* WIr7 (space group Fm-3m): r2SCAN volumetric mass density 22.13 g/cm^3, energy above the convex hull of competing phases 41 meV per atom, cohesion energy 7.38 eV per atom, electronic DOS g(E_F) 0.63 per eV per atom
* monoclinic As2 Mn1 O4 (space group C2): r²SCAN+U volumetric mass density 4.10 g/cm^3, energy above the convex hull of competing phases -31 meV per atom
* cubic Al1 C1 Li1 (space group F-43m): r2SCAN V/N 10 Å^3/atom
* monoclinic Ca3 Cd1 Pb1 S5 (space group Cm): HSE06 calculated minimum direct band gap 2.87 eV
* trigonal Bi1 Ca1 F4 La1 O2 (space group P3m1): PBE0 V/N 15 Å^3/atom
* monoclinic Pd7 Si9 Y3 (space group C2): r2SCAN magnetic moment 0.0 μB per atom
* tetragonal B1 Bi1 Hf7 O32 Si7 (space group P-42m): r²SCAN+rVV10 magnetic moment 0.0 μB per atom
* 2H-CuCoO2: r²SCAN+U modulus of rigidity 74 GPa, Young's modulus 198 GPa
* InNbO4 (space group P2/c): DD-r²SCANH with spin-orbit coupling calculated E_gap 5.5 eV
* MgZr4N5 (space group I4/m): r2SCAN volumetric mass density 6.49 g/cm^3, energy above the convex hull of competing phases 13 meV per atom, cohesion energy 6.67 eV per atom, electronic DOS g(E_F) 0.21 per eV per atom
* tetragonal Al1 Mg1 Re2 (space group P4mm): r2SCAN modulus of rigidity 117 GPa, Young's modulus 281 GPa
* orthorhombic In1 Lu3 Ru2 (space group Cmcm), (1 3 0) face: r²SCAN+rVV10 work function Φ 3.1 eV